First-principles data

## Al5As3Se3 (space group No. 6), neutral V_Al center (next to 4 As), periodic cell with 33 atoms
DFT-LDA results
remark: doubtful: the moment doesn't fit the electron count, so bands are partly filled on this k-mesh
total magnetic moment per cell: 0.648 μ_B
largest on-site spin moment: 0.067 μ_B

## Ba3CaFe2O9 (space group No. 164), neutral V_Fe center, periodic cell with 30 atoms
r2SCAN meta-GGA results
remark: doubtful
total magnetic moment per cell: 2 μ_B

## LiCaN (space group No. 131), neutral V_Ca center, periodic cell with 24 atoms
GGA-PBEsol results
remark: doubtful
total magnetic moment per cell: 2 μ_B

## ScSe2, Zr substituting for Sc in a sheet, 1 in 12
r2SCAN meta-GGA results
total magnetic moment per cell: 1 μ_B
largest on-site spin moment: 0.356 μ_B

## antiferrodistortive strontium titanate, Sc_Sr center, 1-in-8 replacement
r2SCAN meta-GGA results
remark: doubtful
total magnetic moment per cell: 0.323 μ_B
largest on-site spin moment: 0.033 μ_B

## SrWO4 (strontium tungstate) (space group No. 15), Si_W center, 1-in-4 replacement
MS-B86bl results
total magnetic moment per cell: 2 μ_B
largest on-site spin moment: 0.474 μ_B

## ordered Sn0.1875Ge0.75Si0.0625 (space group No. 156), Al_Sn center (site 2 of 3), 1-in-9 replacement
GGA-PBEsol results
remark: doubtful
total magnetic moment per cell: 0.218 μ_B
largest on-site spin moment: 0.017 μ_B

## Tl2MnCl2Br4 (space group No. 139), neutral V_Br center, periodic cell with 36 atoms
r2SCAN meta-GGA results
total magnetic moment per cell: 13 μ_B
largest on-site spin moment: 3.706 μ_B